Simulation summary

HSE06-D3(BJ)//r2SCAN+rVV10 gives the reaction C2H2(g) → C2H2* (addition to dangling bonds; one C atom bonds to each site) at the two atoms of one dimer (bare Si and bare Si) on clean Si(001)-(2×1) (2.36 nm² cell) (remark: not checked against measurements) a reaction energy (from the separated reactants to the product) of -3.06 eV.

r2SCAN with semicore states predicts that an O atom (bonded to 2 Ga and 1 Zn at 1.87 to 1.91 Å) in amorphous gallium-zinc oxide (2:1 Ga:Zn) (defect-free, quenched sample 2) (remark: such values missed their lab check; a learned potential made the glass) has a quadrupole coupling C_Q of ¹⁷O of 5.22 MHz.

transition-state theory on rev-vdW-DF2//r2SCAN+rVV10 predicts that the reaction Ru(EtCp)2 → C14H17Ru* + H* (by C-H scission; Ru(EtCp)2 = bis(ethylcyclopentadienyl)ruthenium) at a full inhibitor layer of aniline (bound by aniline → C6H6N* + ½ H2; 2.0 per nm²), less one molecule per cell, on clean Co(0001) (1.47 nm² cell, gas at 10 Pa) (remark: not checked against measurements; an unconfirmed saddle; assumes that the H is carried off; with estimated vibrations) has a log10 of the net rate per site in s⁻¹, ignoring competing reactions (150 °C) of 4.2, a log10 of the net rate per site in s⁻¹, ignoring competing reactions (250 °C) of 4.1 and a log10 of the net rate per site in s⁻¹, ignoring competing reactions (350 °C) of 3.7.

r2SCAN+rVV10 gives a shorted capacitor of tetragonal (P4mm) BaTiO3 (001) between SrO-ended SrRuO3(001) electrodes (17 cation planes thick, ending in TiO2, at -1% biaxial strain, cubic perovskite SrRuO3 strained to fit the film, abrupt single-domain model, at the interface that the polarization points away from) (remark: not checked against measurements) an areal density of contacts from the film's Ti to the electrode's O of 6.5 per nm², a shortest length of contacts from the film's Ti to the electrode's O of 2.02 Å, a mean length of contacts from the film's Ti to the electrode's O of 2.02 Å, an areal density of contacts from the film's O to the electrode's Sr of 26.0 per nm², a shortest length of contacts from the film's O to the electrode's Sr of 2.67 Å and a mean length of contacts from the film's O to the electrode's Sr of 2.67 Å.

HSE06 ΔSCF on r2SCAN+rVV10 geometries predicts that a surface Hf atom (bonded to 7 O; 2.5 Å below the adsorbate-free surface's top heavy atom) beside intact adsorbed ZrCp(NMe2)3 on a-HfO2 (6.7 OH/nm²) (coverage 0.84 per nm²) (remark: its lab check passed, but had no case like this; one small patch, and a learned potential made the glass; its calibration, in a metal, may not carry over; a bond of the surface opens; less sure for a transition metal in a compound) has a core-level Hf 4f7/2 binding energy (from the vacuum level of the adsorbate-free surface, calibrated to one measured line) of 21.17 eV.

transition-state theory on optB88-vdW//r2SCAN+rVV10 predicts that the reaction C4H7O* + H2 → butanal + H* at a full inhibitor layer of butanal (bound by butanal → C4H7O* + ½ H2; 4.0 per nm²) on bare W(110) (1.48 nm² cell, gas at 10 Pa) (remark: r2SCAN+rVV10 missed its lab check on layers' densities and losses) has a Arrhenius activation energy of desorption of the gaseous product (250 °C) of 2.15 eV and a log10 of the rate constant of desorption of the gaseous product in s⁻¹ (250 °C) of -1.8.

HSE06 ΔSCF predicts that a C atom (bonded to 1 C at 1.29 Å and 3 Si at 1.95 to 2.04 Å; bonded to the added C; 3.4 Å into the 4H-SiC from the interface at the C face (000-1) of 4H-SiC) at interstitial C (charge +2; 2.3 Å into the 4H-SiC from the interface at the C face (000-1) of 4H-SiC) in a stack of SiO2 on the basal planes of 4H-SiC (remark: atoms' shifts narrowly missed their lab check; one small model of the interface) has a core-level C 1s binding-energy shift (relative to the mean line inside the 4H-SiC without the defect) of 3.01 eV.

LAK on r2SCAN geometries predicts that a Ga atom (bonded to 5 O at 1.83 to 2.25 Å) in amorphous In-Ga-Zn oxide (In:Ga:Zn = 1:2:1) (defect-free, quenched sample 3) (remark: such values missed their lab check; a learned potential made the glass) has a quadrupole coupling C_Q of ⁷¹Ga of -25.8 MHz.

PBEsol on r2SCAN+rVV10 geometries gives a freestanding ZrO2 membrane with (110) faces and 2 cation layers, derived from the tetragonal P42/nmc polymorph (indexed on a 3.6 × 3.6 × 5.2 Å cell, bare, held to its symmetry) (remark: not checked against measurements) an energy of the crystal that it was cut from relative to the bulk monoclinic (P21/c) phase of 78.7 meV per cation.

DFT-r2SCAN gives an In atom (bonded to 5 O at 2.09 to 2.25 Å) in InGaZnO4 (amorphous, low density, 5.24 g/cm³) (defect-free, quenched sample 2) (remark: such values missed their lab check, which had only other elements; a learned potential made the glass) a quadrupole coupling C_Q of ¹¹⁵In of 242 MHz and a field-gradient asymmetry η of 0.33.

DFT-HSE06 predicts that a Si dangling bond (backed by three Si, a centre of the Pb family) with added S near the interface of Si4O5N2 on Si(001) (0.9 Å into the Si from interface 1) (remark: one site in one model; the site was built around H, so may be tight; a lower structure may be missing; the passivant also bonds to other atoms; includes a wider rearrangement of the stack; not checked against measurements) has a passivation reaction energy (negative if exothermic) exchanging atoms with orthorhombic S8 (Fermi level at mid-gap of Si) of -0.65 eV and a passivation reaction energy (negative if exothermic) from H2S, releasing H2 (Fermi level at mid-gap of Si) of -0.22 eV.

TASK gives oxygen vacancy with 2 incorporated hydrogen atoms near the interface of amorphous Al2O3 on amorphous InGa3Zn2O8 (5.2 Å into the amorphous Al2O3 from interface 1) (remark: one site in one model; shallow levels aren't counted; the passivant doesn't stay bonded at the defect) a stable charge with the Fermi level at the VBM of amorphous InGa3Zn2O8 of 4 e and a stable charge with the Fermi level at the CBM of amorphous InGa3Zn2O8 of 2 e.